DFT results

At the DFT-HSE06 level, AgAuIn2S4 (space group I-4) shows a computed E_gap of 0.91 eV. At the HISS level, LaNiO4 (space group P-1) (+2% [001] uniaxial strain, lateral dimensions fixed) (remark: doubtful) shows a computed E_gap of 3.14 eV. According to DFT-PBEsol, Al3SbTe2 (space group Immm) has a Debye temperature from elastic constants of 295.0 K. At the BLYP level, BaLa (space group P-6m2) (fixed BaSr cell) shows an electronic density of states near the Fermi level (within about 0.2 eV) of 2.095 states/eV per atom, a mean carrier speed at the Fermi energy of 1.813 10⁵ m/s, an unscreened plasma energy averaged over polarisation directions of 2.318 eV, an ab-plane unscreened plasma frequency of 2.346 eV, a product of resistivity and electron mean free path, averaged over directions of 18.84 10⁻¹⁶ Ω m² and a resistivity–mean free path product in the basal plane of 19.91 10⁻¹⁶ Ω m². According to PET-OMat-S (machine-learned potential), Pd5Ge (space group C2/m) (fixed Cu5Ge cell) has a frequency of the lowest Γ-point optical mode (negative values denote imaginary frequencies) of 121.5 1/cm. At the DFT-r2SCAN level, Be2Mg2SeTe3 (space group P-4m2) shows a CBM effective mass of 0.35 m₀. At the DFT-PBEsol level, Ba2Ag5LaSe5S (space group Cm) (remark: doubtful) shows an average high-frequency dielectric constant of 8.521 and a polarization-averaged long-wavelength refractive index of 2.919. At the SCAN level, HfVF6 (space group Fm-3m) shows a net magnetization of 0.38 μB per atom. According to DFT-r2SCAN, Mg3CdTeS3 (space group R3m) (+1% [11-20] uniaxial strain, lateral dimensions fixed) has an average nearest-neighbor distance of 2.531 Å, a shortest Mg–neighbor distance in the first coordination shell of 2.487 Å and a longest Mg bond length in the first coordination shell of 2.726 Å. According to DFT-PBEsol, Cd3S2Se (space group P63mc) has an E_form of -0.61 eV atom⁻¹. At the DFT-HSE06 level, Sc2Ag3 (space group I4/mmm) shows a bulk modulus of 87 GPa. At the DFT-r2SCAN level, Ag2CdSiS3Se (space group Cm) shows a direction-averaged hole mass m_h (harmonic mean) of 1.053 m₀. According to DSH+SOC, RbIn2TlSe4 (space group P-6m2) ((10-10) plane strained biaxially by +1%) has a computed min. direct gap of 1.835 eV. At the PBEsol+DMFT level, Sc4ZrTiIn6 (space group I4/mmm) shows a maximum dynamically screened moment of a d shell in the paramagnetic state of 0.502 μ_B, a largest instantaneous d-shell moment m_inst of 1.695 μ_B and an effective mass enhancement of 1.082. According to PBE0, InSb3Se3Te3 (space group Pm) has a computed min. direct gap of 1.514 eV. According to DFT-r2SCAN, V2PdN (space group P63/mmc) has a room-temperature resistivity of 21.3 μΩ cm.